Calculated properties

formula & symmetry & system & method & remark & result \\
\hline
AlAgTi$_{2}$ & I4/mmm & - & DFT-LDA & - & N(E) within ~0.2 eV of E$_{F}$ 1.273 states/eV per atom; average v$_{F}$ 3.273 10⁵ m/s; maximum local spin moment 0.000 μ_B \\
BV$_{2}$ & P-3m1 & - & DFT (PBEsol) & - & N(E) within ~0.2 eV of E$_{F}$ 0.761 states/eV per atom; average v$_{F}$ 3.116 10⁵ m/s; ħω_p (directional average) 4.452 eV; intraband plasma energy for polarisation parallel to the basal plane 4.901 eV; c-axis unscreened plasma energy 3.379 eV; bulk resistivity × MFP, directional mean 8.615 10⁻¹⁶ Ω m² \\
hcp Pb & P63/mmc & - & optB88-vdW & - & N(E) within ~0.2 eV of E$_{F}$ 0.582 states/eV per atom; average v$_{F}$ 9.813 10⁵ m/s \\
rock-salt lanthanum phosphide & Fm-3m & - & DFT (PBE) & doubtful & N(E) within ~0.2 eV of E$_{F}$ 0.082 states/eV per atom \\
Al$_{5}$Nb$_{3}$ & P4/mmm & - & DFT-LDA & - & N(E) within ~0.2 eV of E$_{F}$ 0.490 states/eV per atom \\
VNbN$_{2}$ & P-6m2 & - & optB86b-vdW & - & N(E) within ~0.2 eV of E$_{F}$ 0.301 states/eV per atom; average v$_{F}$ 3.153 10⁵ m/s \\
VN (vanadium nitride) & P-62m & lattice parameters set to TaN values & WC & doubtful & N(E) within ~0.2 eV of E$_{F}$ 0.414 states/eV per atom \\
VB$_{2}$ (vanadium diboride) & P6/mmm & lattice parameters set to TaB$_{2}$ values & LDA+SOC & - & N(E) within ~0.2 eV of E$_{F}$ 0.596 states/eV per atom; average v$_{F}$ 3.769 10⁵ m/s \\
fluorite-type In$_{2}$Au & - & - & DFT (r2SCAN) & - & N(E) within ~0.2 eV of E$_{F}$ 0.333 states/eV per atom; average v$_{F}$ 11.99 10⁵ m/s \\
CaF2-type Ga$_{2}$Pt & - & lattice parameters set to AuGa$_{2}$ values & WC & - & N(E) within ~0.2 eV of E$_{F}$ 0.460 states/eV per atom; average v$_{F}$ 8.939 10⁵ m/s \\
L1₁-ordered CuPt & - & +4.5% [0001] uniaxial strain & DFT (PBEsol) & doubtful & N(E) within ~0.2 eV of E$_{F}$ 0.407 states/eV per atom \\
D022 vanadium trialuminide & - & biaxial ε$_{∥}$ = +1%, (001) plane & DFT (PBE) & doubtful & N(E) within ~0.2 eV of E$_{F}$ 0.210 states/eV per atom \\
SnH$_{2}$ & I4/mmm & - & DFT (PBEsol) & - & N(E) within ~0.2 eV of E$_{F}$ 0.223 states/eV per atom; average v$_{F}$ 10.85 10⁵ m/s \\
NiPdSi$_{4}$ & R-3m & - & LAK & - & N(E) within ~0.2 eV of E$_{F}$ 0.309 states/eV per atom \\
Hf$_{2}$Ge & I4/mcm & - & DFT (r2SCAN) & doubtful: the k-mesh, or the interpolation on it, may be too coarse & N(E) within ~0.2 eV of E$_{F}$ 0.325 states/eV per atom \\
NbZrCN & P3m1 & - & DFT (PBE) & - & N(E) within ~0.2 eV of E$_{F}$ 0.204 states/eV per atom; average v$_{F}$ 4.713 10⁵ m/s \\
rock-salt yttrium monosulfide & - & biaxial ε$_{∥}$ = -1.6%, (001) plane & rev-vdW-DF2 & - & N(E) within ~0.2 eV of E$_{F}$ 0.427 states/eV per atom; average v$_{F}$ 9.071 10⁵ m/s; strain energy per atom 9.569 meV per atom; mean biaxial stress (tension positive) -4.807 GPa \\
Mo$_{2}$WTa & Fm-3m & - & DFT (PBE) & - & N(E) within ~0.2 eV of E$_{F}$ 0.466 states/eV per atom \\
NaCl-type lanthanum monotelluride & - & - & DFT (PBE) & - & N(E) within ~0.2 eV of E$_{F}$ 0.598 states/eV per atom; average v$_{F}$ 8.046 10⁵ m/s \\
Ru3Al & Fm-3m & on the lattice of Cu3Al & DFT (PBEsol) & - & N(E) within ~0.2 eV of E$_{F}$ 1.019 states/eV per atom; average v$_{F}$ 2.133 10⁵ m/s; maximum local spin moment 0.000 μ_B \\
Heusler TiNi2Ga & Fm-3m & - & DFT-LDA & - & N(E) within ~0.2 eV of E$_{F}$ 0.813 states/eV per atom; average v$_{F}$ 2.885 10⁵ m/s \\
AlTi$_{2}$C MAX phase & P6$_{3}$/mmc & - & DFT (PBE) & - & N(E) within ~0.2 eV of E$_{F}$ 0.346 states/eV per atom \\
hcp yttrium & P6$_{3}$/mmc & - & PW91 & - & N(E) within ~0.2 eV of E$_{F}$ 1.952 states/eV per atom; average v$_{F}$ 2.767 10⁵ m/s \\
Ti$_{2}$CuAg & P3m1 & - & DFT (PBE) & - & N(E) within ~0.2 eV of E$_{F}$ 0.845 states/eV per atom; average v$_{F}$ 1.972 10⁵ m/s \\